Task: estimate the r2SCAN meta-GGA result for the (10-10) surface of HgZnS2 (P63mc) (10.2 Å film).
Answer: electron affinity (EA) 4.66 eV

Task: estimate the DFT-LDA result for the (11-20) face of rhombohedral ordered CdS0.2Te0.8 (R3m) (film thickness 8.9 Å).
Answer: electron affinity (EA) 4.19 eV